Simulation summary

Calculations on Zr2Pd2InP [I-42d] with WC yield an absorption edge at α = 10 μm⁻¹ of 1.201 eV, a spectral reflectance at 589 nm of 52.70 %, a 589 nm refractive index of 4.764, an extinction coefficient at 589 nm of 2.658, a 193 nm refractive index of 1.720 and an extinction coefficient at 193 nm of 2.768. With BEEF-vdW, we obtain for AlLuPt₂ [Fm-3m] (in the ScPt₂Al lattice) a computed bandgap of 0.00 eV. Calculations on Ge3Sc2Se3Te3 [R3m] (at 4 GPa) with r²SCAN+rVV10 yield a mean density of states in a window of roughly ±0.4 eV centred on EF of 0.216 states/eV per atom. With HSE06+BSE, we obtain for ZnO2 [Pa-3] (+3% uniaxial strain along [111]) a binding energy E_bind of the lowest momentum-direct exciton of 1.071 eV, a spectral position of the lowest-energy bright exciton of 3.450 eV and a BSE refractive index at 589 nm of 1.918.